Simulation summary

At the HSE06 hybrid DFT level, Rb2K2ZnBi2 (R-3m) shows a computed band gap E$_g$ of 0.88 eV.